Simulation summary

According to r2SCAN-D4//ωB97X-D3(BJ), the gas-phase dissociative electron attachment e⁻ + MoCp2Me2 → MoCpMe2⁻ + Cp (remark: not checked against measurements; a ground state's spin is unsure) has a minimum energy thermochemically required for the reaction at 0 K of 2.76 eV. According to r2SCAN+rVV10, NbCl5 on a Si(100)-(2×1) slab whose dimer atoms each carry one H (molecularly adsorbed at 0.85 per nm²) has a net Bader charge of the adsorbate of -0.14 e and an adsorption-induced change in vacuum level, ΔE_vac of 0.34 eV. According to harmonic transition-state theory on RPBE//rev-vdW-DF2, WOF4(a) + AlH3(a) → AlH3F(a) + WOF3(a) on a W(110) surface has a lg(kf/s⁻¹) at 200 °C, site-normalised, unit coverages of 4.3, a lg(kf/s⁻¹) at 300 °C, site-normalised, unit coverages of 5.6, a lg(kf/s⁻¹) at 400 °C, site-normalised, unit coverages of 6.6 and a log₁₀(k_−1/s⁻¹), reverse step, per site with θ = 1 for each reacting adsorbate, T = 300 °C of -10.5. At the r2SCAN on HSE06 geometries level, the Sn–Zn complex (Sn(In)–Zn(Ga)) in InGaZnO4 (indium gallium zinc oxide) (P2/m) (Ga and Zn ordered in rows, charge +1, spin 1/2, on the In site with 6 O at a mean 2.19 Å, about Cs symmetry, nucleus: O with 3 Zn at 1.97 to 1.98 Å and 1 Ga at 2.00 Å, 2.61 Å from the atom with the most spin) shows a CQ(¹⁷O) of -2.27 MHz and a Voronoi spin population of the atom of 0.099 electrons. According to LC-ωPBE-D3(BJ)/SMD//B3LYP-D4, the aqueous cleavage of the Si-Br bond of Si(SiH3)3-Br (a cluster model of silicon after a halogen's etch) by water (helped by HF) (3 further explicit waters, etchant at 1 mol/L, associative path) (remark: this method missed its lab check; no saddle was found, so a constrained structure stands in for it) has a Gibbs free energy of the first transition state (Si-O bond formation) relative to the separated reactants at 25 °C of 39.8 kJ mol⁻¹. At the r2SCAN+rVV10//rev-vdW-DF2 level, the reaction Si(CH3)(N(C(CH3)(NCH3))(CH3))* → SiN(C(CH3)(NCH3))(CH3)* + CH3* on Cu(111) (remark: not checked against measurements) shows a ΔE_rxn (species adsorbed separately) of 0.77 eV. According to DFT-HSE06, a La vacancy defect in hexagonal lanthanum sesquioxide (total spin moment of 1 μB in the -2 charge state and 0 μB in the -3 charge state) (remark: one charge is never the lowest (negative U); such values missed their lab check) has an effective phonon energy at charge -2, -2/-3 configuration coordinate of 22 meV, a reorganisation energy λ for q = -3, starting at the q = -2 equilibrium geometry of 1.48 eV, a Huang–Rhys factor for lattice relaxation after the charge-state change -2 → -3, evaluated in charge state -3 of 52, an effective phonon energy at charge -3, -2/-3 configuration coordinate of 25 meV and a luminescence band width at 0 K for capture of an electron by the defect with charge -2 of 0.56 eV. According to PW6B95-D3(BJ)//ωB97X-D3(BJ), the gas-phase ligand-exchange reaction WCl5 + SiH3N(CH3)2 → W(N(CH3)2)Cl4 + SiH3Cl (remark: not checked against measurements; strong spin-orbit coupling is left out) has a ΔH‡(298 K) relative to separated reactants on the doublet surface of -10.3 kJ mol⁻¹. According to r2SCAN + one-dimensional multiphonon theory with HSE06 coupling, a P dopant on an O site in monoclinic hafnium(IV) oxide (oxygen site having 3 hafnium neighbours, mean distance 2.08 Å, excess of spin-up over spin-down worth 1 μB at charge +6 and 0 μB at charge +5, charge +5 relaxed to a metastable form) (remark: it has rearranged away from the named sites; one charge is never the lowest (negative U); an unsure charge correction; one vibration describes it poorly; other routes probably dominate; such values missed their lab check badly, and real capture can be far faster) has an electron-capture cross section of the +6 charge state at 300 K, direct multiphonon process of 8.8e-24 cm². At the DFT-r2SCAN level, a C dopant on a B site in c-boron monophosphide shows a Q_Bader(C), q = +1 of -1.50 e and a Q_Bader(C), q = 0 of -1.40 e. At the DD-PBE0 level, O vacancy in amorphous In–Zn–O with a cation ratio In:Zn of 1:3 (model 1 (153 atoms/cell), Fermi level at EC, reservoir ½O2) (remark: a learned potential made the glass; not checked against measurements) shows an E_form,min + E_mig (long-range), charge +2 of 3.69 eV. At the r2SCAN-D4//ωB97X-D3(BJ) level, the gas-phase ligand exchange NbI5 + AlH(CH3)2 → NbHI4 + Al(CH3)2I (remark: not checked against measurements) shows an enthalpy change at 298 K from the separated reactants to the singlet activated complex of step 2 of 2 of -109.7 kJ mol⁻¹. According to DFT-HSE06, a Si dangling bond (backed by three C) near the interface of nitrided SiO2 on the polar faces of 4H-SiC (0.7 Å into the 4H-SiC from interface 1, the Si face, (0001), of 4H-SiC against nitrided SiO2, total charge 0, reaction: Si• + HF → Si-F + H) (remark: one path at one site in one model; the reactants have a lower arrangement; not checked against measurements) has a ΔE‡ (forward) of 1.01 eV. According to DFT-r2SCAN, an O atom (bonded to 1 In and 3 Zn; 3.20 Å from the defect) at interstitial H (charge +1; as a hydroxyl; nearest metals Zn at 2.5 Å, In at 2.6 Å, Ga at 2.7 Å, In at 2.8 Å and Zn at 2.9 Å) in amorphous InGaZnO_x (In/Ga/Zn molar ratio 1/1/4) (remark: such values missed their lab check; a learned potential made the glass) has an electric quadrupole coupling constant C_Q of the O-17 nucleus of 2.73 MHz and an electric-field-gradient (EFG) asymmetry η of 0.59. According to optB88-vdW//r2SCAN+rVV10, the reaction C4H10N* → C4H9N + H* at a full inhibitor layer of butylamine (bound by BuNH2 → C4H10N* + ½ H2; 5.9 per nm²) on clean Mo(110) surface (cell footprint 1.54 nm²) (remark: r2SCAN+rVV10 missed its lab check on layers' densities and losses; a lower path may exist) has an activation energy Ea of 1.03 eV. At the r2SCAN-D4//PBE0-D3(BJ) level, the gas-phase reaction CoCl2(py) → CoCl2 + pyridine (py: pyridine) (remark: this method missed its lab check) shows a bond strength as the dissociation enthalpy at T = 298 K of 123.2 kJ mol⁻¹.